{"formula": "monoclinic Mg2Sn2SiO8", "sg": "C2/m", "xc": "MACE-MPA-0 (machine-learned potential)", "E_f [eV per atom]": -2.22}
{"formula": "monoclinic ScHf2TaC4", "sg": "P2/m", "xc": "BEEF-vdW", "E_f [eV per atom]": -0.86}
{"formula": "orthorhombic TaNiGe", "sg": "Imm2", "xc": "DFT (LDA)", "E_f [eV per atom]": -0.45}
{"formula": "trigonal Hf2TiS6", "sg": "P-31m", "xc": "optPBE-vdW", "E_f [eV per atom]": -1.66}
{"formula": "trigonal SrRhO6I", "sg": "P312", "xc": "SevenNet-0+D3(BJ) (machine-learned potential)", "E_f [eV per atom]": -1.30}
{"formula": "monoclinic InB3P3As", "sg": "Cm", "xc": "DFT (r2SCAN)", "E_f [eV per atom]": 0.05}
{"formula": "tetragonal ZrCuGe", "sg": "I4/mmm", "xc": "OFR2", "E_f [eV per atom]": -0.63}
{"formula": "C18H10Cl2O2S2", "sg": "P-1", "xc": "DFT (LDA)", "remark": "doubtful: it includes the strain energy of another functional's geometry", "E_f [eV per atom]": -0.14}
{"formula": "In4SnSe8", "sg": "R3m", "xc": "DFT (r2SCAN)", "E_f [eV per atom]": -0.61}
{"formula": "tetragonal YRu4Si6", "sg": "I-42m", "xc": "DFT-PBEsol", "E_f [eV per atom]": -0.60}
{"formula": "Na2BrI", "sg": "P4/mmm", "xc": "DFT-PBEsol", "E_f [eV per atom]": -1.52}
{"formula": "monoclinic Ag3InGa2Se6", "sg": "C2/m", "xc": "DFT (r2SCAN)", "E_f [eV per atom]": -0.39}
{"formula": "trigonal BaScCoO6", "sg": "P312", "xc": "BEEF-vdW", "E_f [eV per atom]": -1.75}
{"formula": "rhombohedral Ag2HfWO6", "sg": "R3", "xc": "r2SCAN+rVV10", "remark": "doubtful: it includes the strain energy of another functional's geometry", "E_f [eV per atom]": -2.13}
{"formula": "tetragonal Ru5Co3PtNi", "sg": "P4mm", "xc": "MACE-MPA-0 (machine-learned potential)", "E_f [eV per atom]": 0.17}
{"formula": "cubic zinc oxide", "sg": "Pm-3m", "observed": "ZnO (zincite, P63mc): formation enthalpy -348.3 kJ/mol, or -1.805 eV/atom (298 K)", "xc": "hybrid DFT (HSE06)", "remark": "doubtful: it includes the strain energy of another functional's geometry", "E_f [eV per atom]": -0.75}
{"formula": "orthorhombic Sn2Si4C5Ge", "sg": "Pmm2", "xc": "DFT (r2SCAN)", "E_f [eV per atom]": 0.32}
{"formula": "CoPtRh3Al3", "sg": "P4mm", "xc": "DFT (LDA)", "E_f [eV per atom]": -0.69}
{"formula": "tetragonal CaPbHfNbO6", "sg": "P4/nmm", "xc": "DFT (r2SCAN)", "E_f [eV per atom]": -2.88}
{"formula": "In6AlGaPtO8", "sg": "F-43m", "xc": "MACE-MPA-0 (machine-learned potential)", "E_f [eV per atom]": -1.71}
{"formula": "orthorhombic PbH3F", "sg": "Pnma", "xc": "SCAN", "remark": "doubtful: it includes the strain energy of another functional's geometry", "E_f [eV per atom]": -0.25}
{"formula": "trigonal ordered Mg0.5Zn0.5Te", "sg": "P3m1", "xc": "PBEsol+D3", "remark": "doubtful: it includes the strain energy of another functional's geometry", "E_f [eV per atom]": -0.55}
{"formula": "cubic MoCr4Zn", "sg": "F-43m", "xc": "DFT (r2SCAN)", "E_f [eV per atom]": 0.30}
{"formula": "cubic Ca3IrO6", "sg": "Fm-3m", "xc": "DFT (r2SCAN)", "remark": "doubtful: the run may have ended in a false, metastable or unconverged electronic or spin state", "E_f [eV per atom]": -2.12}